A neutral P vacancy in titanium copper phosphide (TiCu2P) (I41/amd) (P-rich chemical potentials) was studied in r2SCAN meta-GGA, where its defect formation enthalpy ΔHf equals 3.38 eV.
Within HSE06 hybrid DFT, a native Ga interstitial in gallium aluminum oxide (Ga3AlO6) (R-3) is found to have a (+1/+3) charge transition level above the VBM of 4.82 eV and a (+1/+3) charge transition level below the CBM of 0.47 eV.
Within r2SCAN+rVV10, KC4O3SF9 (P-1) is found to have an energy per unit area required to peel a layer from the bulk of 11.7 meV Å⁻², an energy per atom required to isolate a layer from the bulk of 9 meV per atom, a monolayer ionization potential of 7.48 eV, a monolayer electron affinity of 1.17 eV and a single-layer thickness (outermost atoms, center to center) of 16.17 angstrom.
C on N's site next to Mg on Al's site in wurtzite AlN (P63mc) was studied in PBE0 (remark: C_N–Mg_Al(+5) can rearrange into a lower defect; C_N–Mg_Al(+5) may not be converged; C_N–Mg_Al(+4) can rearrange into a lower defect; C_N–Mg_Al(+4) may not be converged), where its (+4/+5) charge transition level above the VBM equals 0.39 eV.
A Mg-on-Al substitution in aluminum vanadium oxide (AlV3O9) (C2/c) was studied in r2SCAN with HSE06 band edges, where its (−1/0) charge transition level above the VBM equals 0.85 eV and its (−1/0) charge transition level below the CBM equals 3.05 eV.
F on S's site in Ag7TaS6 (Pc) (site 2a at 0.94 0.25 0.36, in the growth that favours it most) was studied in r2SCAN with HSE06 band edges, where its ΔEf(q = +1) with the Fermi energy at the VBM equals 0.06 eV and its ΔEf(q = -1) with the Fermi energy at the VBM equals 3.14 eV.
Within r2SCAN with HSE06 band edges, Ti vacancy in tetragonal BaTiO3 (P4mm) (remark: By its imaginary polar vibration the perfect crystal would distort at 0 K, and these numbers are for the undistorted form) is found to have a (−4/+1) charge transition level above the VBM of 0.94 eV and a (−4/+1) charge transition level below the CBM of 2.38 eV.
Within r2SCAN+rVV10 with HSE06 band edges, WOF4 (I4) (remark: only lower bounds) is found to have a p-type pinning energy E_pin(p) − E_VBM of 2.78 eV and an n-type doping limit (E_CBM − EF) of -0.44 eV.
A substitutionally disordered alloy of La0.25Y0.75VO4 (I41/amd) was studied in r2SCAN meta-GGA, where its formation energy equals -3.29 eV per atom.
A N-on-O substitution in Ca2Ge7O16 (P-4b2) (site multiplicity 8, Wyckoff letter i, coordinates 0.07, 0.86, 0.34) was studied in r2SCAN with HSE06 band edges, where its zero-phonon line for hole capture in charge state -1 equals 2.61 eV, its dFC (hole capture, initial charge state -1) equals 1.25 eV, its mean energy of the phonons coupled to hole capture by a centre of charge -1 equals 60 meV, its lower-bound estimate of the Huang–Rhys parameter S for hole trapping in charge state -1 equals 20.9, its classical activation energy for non-radiative capture of a hole by the defect with charge -1 equals 0.38 eV and its photoluminescence peak energy for radiative recombination of a valence-band hole with the defect in charge state -1 equals 1.37 eV.
A Cl-on-O substitution next to a C-on-Al substitution in alpha-Al2O3 was studied in r2SCAN meta-GGA (remark: C_Al–Cl_O(-2) can rearrange into a lower defect; C_Al–Cl_O(-2) has rearranged away from the named sites; C_Al–Cl_O(-3) has rearranged away from the named sites; C_Al–Cl_O can rearrange into a lower defect), where its (−3/−2) charge transition level above the VBM equals 5.52 eV.
vanadium hydride (VH2) (I4/mmm) was studied in r2SCAN meta-GGA, where its minimum vanadium–hydrogen bond distance d_min equals 1.86 angstrom.